First-principles data

When interstitial Ag in Bi3VO7 in P-1 is calculated with the study of a defect in HSE06 (with r2SCAN's lattice and size correction), the donor level below the CBM (HSE06) is 0.94 eV and the defect acceptor charge transition level (CTL) relative to EV from the HSE06 hybrid functional is 3.04 eV. When Cu2ZnSnTe3Se in Cm is calculated with HSE06, the computed direct gap Eg^dir is 0.54 eV.